r2SCAN+rVV10 gives the reaction SiH3* → SiH2* + H* (decomposition of an adsorbed fragment; the group's H moves to a surface As atom that is three or more bonds from its site, and its Si atom bonds to a surface Ga atom that is two bonds from its site) at a threefold atom at the trench's edge and the dimer atom that it bears (Ga-SiH3 and As-H) on β2(2×4) reconstruction of otherwise bare GaAs(001) (2.55 nm² cell) a d(H–As) at the TS (bond formed) of 1.71 Å, a d(Si–Ga) at the TS (bond formed) of 2.88 Å, a d(Si–H) at the TS (bond cleaved) of 1.93 Å and a lower bound on ν‡ (imaginary mode, absolute value) of 628 1/cm.